DFT results

KPuN<sub>2</sub> (R-3m) was studied in r2SCAN meta-GGA, where its number of electrons in occupied 3p states per K atom equals 6.0, its occupied K 3p band centre relative to E<sub>F</sub> equals -14.89 eV, its number of electrons in occupied 6d states per Pu atom equals 1.7, its occupied Pu 6d band centre relative to E<sub>F</sub> equals -3.16 eV, its number of electrons in occupied 5f states per Pu atom equals 4.9 and its occupied Pu 5f band centre relative to E<sub>F</sub> equals -1.76 eV.
FeNi4Ir (Cmmm) was studied in r2SCAN meta-GGA, where its number of electrons in occupied 3d states per Fe atom equals 6.5, its occupied Fe 3d band centre relative to E<sub>F</sub> equals -3.60 eV, its number of electrons in occupied 3d states per Ni atom equals 8.8, its occupied Ni 3d band centre relative to E<sub>F</sub> equals -2.25 eV, its number of electrons in occupied 5d states per Ir atom equals 8.2 and its occupied Ir 5d band centre relative to E<sub>F</sub> equals -3.39 eV.
Within r2SCAN+U, potassium manganese fluoride (KMnF<sub>3</sub>) (Pnma) is found to have a number of electrons in occupied 3p states per K atom of 6.0, an occupied K 3p band centre relative to the VBM of -12.36 eV, a number of electrons in occupied 3d states per Mn atom of 5.2, an occupied Mn 3d band centre relative to the VBM of -1.56 eV, a number of electrons in occupied 2p states per F atom of 5.8 and an occupied F 2p band centre relative to the VBM of -4.09 eV.
Y<sub>2</sub>Rh<sub>5</sub>P<sub>2</sub> (P4/mmm) was studied in r2SCAN meta-GGA, where its number of electrons in occupied 4d states per Y atom equals 2.0, its occupied Y 4d band centre relative to E<sub>F</sub> equals -2.85 eV, its number of electrons in occupied 4d states per Rh atom equals 8.3, its occupied Rh 4d band centre relative to E<sub>F</sub> equals -2.62 eV, its number of electrons in occupied 3p states per P atom equals 3.4 and its occupied P 3p band centre relative to E<sub>F</sub> equals -5.18 eV.
Y2HfRh5B2 (P4/mbm) was studied in r2SCAN meta-GGA, where its number of electrons in occupied 2p states per B atom equals 2.4 and its occupied B 2p band centre relative to E<sub>F</sub> equals -4.24 eV.
Mn<sub>2</sub>NiPd<sub>6</sub> (Fmmm) was studied in r2SCAN meta-GGA, where its number of electrons in occupied 3d states per Mn atom equals 5.5, its occupied Mn 3d band centre relative to E<sub>F</sub> equals -2.94 eV, its number of electrons in occupied 3d states per Ni atom equals 8.7, its occupied Ni 3d band centre relative to E<sub>F</sub> equals -1.75 eV, its number of electrons in occupied 4d states per Pd atom equals 9.4 and its occupied Pd 4d band centre relative to E<sub>F</sub> equals -2.74 eV.
RbAl(NH2)4 (P4/n) was studied in r2SCAN+rVV10, where its number of electrons in occupied 4p states per Rb atom equals 6.0, its occupied Rb 4p band centre relative to the VBM equals -10.06 eV, its number of electrons in occupied 3p states per Al atom equals 1.0, its occupied Al 3p band centre relative to the VBM equals -3.47 eV, its number of electrons in occupied 2p states per N atom equals 4.5 and its occupied N 2p band centre relative to the VBM equals -3.29 eV.
La2CuTiS5 (Cmc21) was studied in r2SCAN meta-GGA, where its number of electrons in occupied 5d states per La atom equals 1.8, its number of electrons in occupied 4f states per La atom equals 0.2, its occupied La 4f band centre relative to the VBM equals -2.55 eV, its number of electrons in occupied 3d states per Cu atom equals 9.6, its occupied Cu 3d band centre relative to the VBM equals -2.51 eV and its number of electrons in occupied 3d states per Ti atom equals 2.7.
ordered In<sub>1.5</sub>Ga<sub>4.5</sub>Sn (Immm) was studied in r2SCAN meta-GGA, where its number of electrons in occupied 5s states per In atom equals 1.4, its occupied In 5s band centre relative to E<sub>F</sub> equals -4.04 eV, its number of electrons in occupied 5p states per In atom equals 1.3, its occupied In 5p band centre relative to E<sub>F</sub> equals -4.09 eV, its number of electrons in occupied 4s states per Ga atom equals 1.2 and its occupied Ga 4s band centre relative to E<sub>F</sub> equals -5.70 eV.
BiSc6Se4 (Cmcm) was studied in r2SCAN meta-GGA, where its number of electrons in occupied 4p states per Se atom equals 4.7 and its occupied Se 4p band centre relative to E<sub>F</sub> equals -5.15 eV.
Within r2SCAN meta-GGA, Bi<sub>2</sub>TiO<sub>5</sub> (Pnma) is found to have a number of electrons in occupied 6s states per Bi atom of 1.8, an occupied Bi 6s band centre relative to the VBM of -8.14 eV, a number of electrons in occupied 6p states per Bi atom of 1.3, an occupied Bi 6p band centre relative to the VBM of -3.75 eV, a number of electrons in occupied 3d states per Ti atom of 2.0 and an occupied Ti 3d band centre relative to the VBM of -3.25 eV.
GaSnSe<sub>2</sub> (I4/mcm) was studied in r2SCAN+rVV10, where its number of electrons in occupied 4s states per Ga atom equals 1.1, its occupied Ga 4s band centre relative to E<sub>F</sub> equals -8.63 eV, its number of electrons in occupied 4p states per Ga atom equals 1.7, its number of electrons in occupied 5s states per Sn atom equals 1.8, its occupied Sn 5s band centre relative to E<sub>F</sub> equals -7.11 eV and its number of electrons in occupied 5p states per Sn atom equals 2.0.
Within r2SCAN meta-GGA, ordered Au<sub>3</sub>In<sub>1.5</sub>Al<sub>0.5</sub> (P2<sub>1</sub>/m) is found to have a number of electrons in occupied 5d states per Au atom of 9.6, an occupied Au 5d band centre relative to E<sub>F</sub> of -4.91 eV, a number of electrons in occupied 5s states per In atom of 1.4, an occupied In 5s band centre relative to E<sub>F</sub> of -5.40 eV, a number of electrons in occupied 5p states per In atom of 2.0 and an occupied In 5p band centre relative to E<sub>F</sub> of -3.77 eV.
Fe<sub>7</sub>(AsO<sub>4</sub>)<sub>6</sub> (P-1) was studied in r2SCAN+U, where its number of electrons in occupied 2p states per O atom equals 5.1 and its occupied O 2p band centre relative to the VBM equals -4.22 eV.
Within r2SCAN meta-GGA, NbNiRu (Amm2) is found to have a number of electrons in occupied 4d states per Nb atom of 4.2, an occupied Nb 4d band centre relative to E<sub>F</sub> of -3.11 eV, a number of electrons in occupied 3d states per Ni atom of 8.8, an occupied Ni 3d band centre relative to E<sub>F</sub> of -2.27 eV, a number of electrons in occupied 4d states per Ru atom of 7.3 and an occupied Ru 4d band centre relative to E<sub>F</sub> of -2.94 eV.
LaAu2Zn3 (P6/mmm) was studied in r2SCAN meta-GGA, where its number of electrons in occupied 5d states per La atom equals 2.7, its occupied La 5d band centre relative to E<sub>F</sub> equals -2.42 eV, its number of electrons in occupied 4f states per La atom equals 0.2, its occupied La 4f band centre relative to E<sub>F</sub> equals -2.33 eV, its number of electrons in occupied 5d states per Au atom equals 9.7 and its occupied Au 5d band centre relative to E<sub>F</sub> equals -5.08 eV.
SiAsS<sub>3</sub> (C2/m) was studied in r2SCAN+rVV10, where its number of electrons in occupied 3p states per Si atom equals 2.2, its number of electrons in occupied 4s states per As atom equals 1.9, its occupied As 4s band centre relative to the VBM equals -9.95 eV, its number of electrons in occupied 4p states per As atom equals 2.7, its number of electrons in occupied 3p states per S atom equals 4.5 and its occupied S 3p band centre relative to the VBM equals -3.27 eV.
Ba2YbInSe5 (#36) was studied in r2SCAN+rVV10, where its number of electrons in occupied 5p states per Ba atom equals 6.0, its occupied Ba 5p band centre relative to E<sub>F</sub> equals -12.12 eV, its number of electrons in occupied 5d states per Yb atom equals 2.0, its number of electrons in occupied 4f states per Yb atom equals 13.3, its occupied Yb 4f band centre relative to E<sub>F</sub> equals -1.50 eV and its number of electrons in occupied 5s states per In atom equals 1.0.
Within r2SCAN meta-GGA, Ca<sub>6</sub>HfO<sub>8</sub> (Fm-3m) is found to have a number of electrons in occupied 5d states per Hf atom of 1.8, an occupied Hf 5d band centre relative to the VBM of -2.25 eV, a number of electrons in occupied 2p states per O atom of 5.3 and an occupied O 2p band centre relative to the VBM of -1.21 eV.
ScIrGe (P-62m) was studied in r2SCAN meta-GGA, where its number of electrons in occupied 4p states per Ge atom equals 3.1 and its occupied Ge 4p band centre relative to E<sub>F</sub> equals -3.67 eV.
TaP4S4Cl5 (P-1) was studied in r2SCAN+rVV10, where its number of electrons in occupied 5d states per Ta atom equals 3.3, its number of electrons in occupied 3p states per P atom equals 3.1, its number of electrons in occupied 3p states per S atom equals 4.3, its number of electrons in occupied 3p states per Cl atom equals 5.3 and its occupied Cl 3p band centre relative to the VBM equals -3.07 eV.
LaPdP (I41md) was studied in r2SCAN meta-GGA, where its number of electrons in occupied 5d states per La atom equals 2.0, its occupied La 5d band centre relative to E<sub>F</sub> equals -2.91 eV, its number of electrons in occupied 4f states per La atom equals 0.2, its occupied La 4f band centre relative to E<sub>F</sub> equals -2.12 eV, its number of electrons in occupied 4d states per Pd atom equals 9.2 and its occupied Pd 4d band centre relative to E<sub>F</sub> equals -3.71 eV.
C<sub>14</sub>H<sub>13</sub>N<sub>5</sub>O<sub>5</sub> (P-1) was studied in r2SCAN+rVV10, where its number of electrons in occupied 2p states per N atom equals 3.1 and its occupied N 2p band centre relative to the VBM equals -5.46 eV.
Ti<sub>2</sub>PdPtCu<sub>2</sub>In<sub>2</sub> (P-4m2) was studied in r2SCAN meta-GGA, where its number of electrons in occupied 3d states per Ti atom equals 2.9, its occupied Ti 3d band centre relative to E<sub>F</sub> equals -1.95 eV, its number of electrons in occupied 4d states per Pd atom equals 9.3, its occupied Pd 4d band centre relative to E<sub>F</sub> equals -3.71 eV, its number of electrons in occupied 5d states per Pt atom equals 8.9 and its occupied Pt 5d band centre relative to E<sub>F</sub> equals -3.92 eV.
Within r2SCAN meta-GGA, YScPd<sub>6</sub> (P4/mmm) is found to have a number of electrons in occupied 4d states per Y atom of 2.0, an occupied Y 4d band centre relative to E<sub>F</sub> of -2.77 eV, a number of electrons in occupied 3d states per Sc atom of 1.7, an occupied Sc 3d band centre relative to E<sub>F</sub> of -2.58 eV, a number of electrons in occupied 4d states per Pd atom of 9.4 and an occupied Pd 4d band centre relative to E<sub>F</sub> of -2.62 eV.
K<sub>2</sub>C<sub>5</sub>O<sub>9</sub>N<sub>8</sub> (P-1) was studied in r2SCAN meta-GGA, where its number of electrons in occupied 3p states per K atom equals 6.0, its occupied K 3p band centre relative to the VBM equals -11.70 eV, its number of electrons in occupied 2p states per C atom equals 2.2, its occupied C 2p band centre relative to the VBM equals -5.69 eV, its number of electrons in occupied 2p states per O atom equals 4.3 and its occupied O 2p band centre relative to the VBM equals -3.62 eV.
CaPdAs (I4<sub>1</sub>md) was studied in r2SCAN meta-GGA, where its number of electrons in occupied 4d states per Pd atom equals 9.4, its occupied Pd 4d band centre relative to E<sub>F</sub> equals -3.25 eV, its number of electrons in occupied 4s states per As atom equals 1.7, its occupied As 4s band centre relative to E<sub>F</sub> equals -11.19 eV, its number of electrons in occupied 4p states per As atom equals 4.2 and its occupied As 4p band centre relative to E<sub>F</sub> equals -2.95 eV.
Within r2SCAN meta-GGA, CrRuIr4 (C2/m) is found to have a number of electrons in occupied 3d states per Cr atom of 5.0, an occupied Cr 3d band centre relative to E<sub>F</sub> of -2.30 eV, a number of electrons in occupied 4d states per Ru atom of 7.2, an occupied Ru 4d band centre relative to E<sub>F</sub> of -3.20 eV, a number of electrons in occupied 5d states per Ir atom of 7.8 and an occupied Ir 5d band centre relative to E<sub>F</sub> of -3.78 eV.
Sr<sub>2</sub>NiGa (R3m) was studied in r2SCAN+rVV10, where its number of electrons in occupied 3d states per Ni atom equals 9.0, its occupied Ni 3d band centre relative to E<sub>F</sub> equals -1.65 eV, its number of electrons in occupied 4s states per Ga atom equals 1.6, its occupied Ga 4s band centre relative to E<sub>F</sub> equals -6.34 eV, its number of electrons in occupied 4p states per Ga atom equals 2.9 and its occupied Ga 4p band centre relative to E<sub>F</sub> equals -2.06 eV.
Within r2SCAN meta-GGA, Sr<sub>3</sub>TaO<sub>6</sub> (P2<sub>1</sub>/c) is found to have a number of electrons in occupied 5d states per Ta atom of 2.3, an occupied Ta 5d band centre relative to E<sub>F</sub> of -3.01 eV, a number of electrons in occupied 2p states per O atom of 5.1 and an occupied O 2p band centre relative to E<sub>F</sub> of -1.55 eV.
Within r2SCAN meta-GGA, SrCoIrAs<sub>2</sub> (I-4m2) is found to have a number of electrons in occupied 4p states per As atom of 3.9 and an occupied As 4p band centre relative to E<sub>F</sub> of -4.40 eV.
Within r2SCAN+U, Li2CaMnCl6 (#146) is found to have a number of electrons in occupied 3d states per Mn atom of 5.2, an occupied Mn 3d band centre relative to the VBM of -2.51 eV, a number of electrons in occupied 3p states per Cl atom of 5.7 and an occupied Cl 3p band centre relative to the VBM of -1.90 eV.